TiNi9Si2 (No. 123); r²SCAN; ΔEf -0.4 eV atom⁻¹
Li2SrCr2Se5 (No. 63); the learned potential PET-OMATPES, at its own relaxed structure and not DFT's; V0 (MLIP-relaxed structure) 20.98 Å^3/atom; formation energy from a machine learning potential at its own optimized geometries -1.199 eV atom⁻¹; machine-learned force field energy above the hull of competing phases at MLFF-optimised geometries 221 meV atom⁻¹
KMgFe(PO4)2 (No. 14); r²SCAN+U; total magnetic moment per atom 0.0 μ_B/atom
Bi2Cd2Mn3In2Ga2Te8 (No. 25); r²SCAN+rVV10; cell volume per atom 34 Å^3/atom
V12Cu3Ga4AlN4 (No. 146), (2-1-13) face; r²SCAN; E_surf 2.7 J/m²
Co3Pd (P63/mmc); r²SCAN; cell volume per atom 12 Å^3/atom
PtI2Br2 (No. 65); HSE; calculated direct band gap 1.18 eV
Ag3RuCl6 (Pna21); r²SCAN+rVV10 (remark: the magnetic order is undecided); total magnetic moment per atom 0.1 μ_B/atom
Sr2CaAlWN5 (No. 2); r²SCAN; ΔEf -1.2 eV atom⁻¹
RbK2LiGe2Si2 (No. 62), (0 0 1) face; r²SCAN; ionization potential 2.4 eV
ZnAl3O5 (P3); r²SCAN; total magnetic moment per atom 0.0 μ_B/atom
OsSb2O7 (No. 2); r²SCAN+rVV10; total magnetic moment per atom 0.0 μ_B/atom
NiPd2Ag (No. 123), (1 0 2) face; r²SCAN; E_surf 1.3 J/m²
Ag2NbO3 (C2/m); r²SCAN; D_calc 6.54 g/cc; energy above the lowest-energy combination of other phases 66 meV atom⁻¹; cohesive energy per atom 5.13 eV atom⁻¹; density of states at the Fermi energy 0.06 per eV per atom
PbMgCd4O2(OH)6F4 (No. 6); r²SCAN+rVV10; ΔEf -1.7 eV atom⁻¹
Y2Fe3Ru (No. 166); r²SCAN; largest local moment 2.81 Bohr magnetons; μ0M 0.79 T; abs((N_↑ − N_↓)/(N_↑ + N_↓)) at EF 25 %; energy advantage of parallel spin alignment over the best alternative arrangement 11 meV per magnetic atom
1T-vanadium(IV) sulfide (No. 164); r²SCAN+D4; D_calc 3.59 g/cc; energy above the lowest-energy combination of other phases 30 meV atom⁻¹; density of states at the Fermi energy 0.14 per eV per atom
KBaNbMoO6 (No. 70); r²SCAN; ΔEf -2.7 eV atom⁻¹
CuHgO2 (No. 92); r²SCAN+U; D_calc 8.72 g/cc; energy above the lowest-energy combination of other phases 53 meV atom⁻¹
Bi2CuCoO6 (No. 11); r²SCAN+U+rVV10; D_calc 8.20 g/cc; energy above the lowest-energy combination of other phases 52 meV atom⁻¹
rocksalt cadmium monosulfide (No. 225); HSE; calculated E_gap 1.2 eV [experiment: CdS (phase not stated): band gap 2.4 eV (bulk crystal)]
Nb3Mn3C (No. 109); r²SCAN; ΔEf -0.3 eV atom⁻¹
Nb3SiC (No. 63); r²SCAN; shear elastic modulus 124 GPa; modulus of elasticity 316 GPa
CrReO4 (No. 13); r²SCAN+U; total magnetic moment per atom 0.0 μ_B/atom